DFT results

Crystal & Space group & System & Functional & Specific surface energy [J m-2] \\
\hline
P4N6O & Pnnm, orthorhombic & (0 1 0) surface plane, 3.4 Å film & r2SCAN+D3(BJ)-ATM & 1.51 \\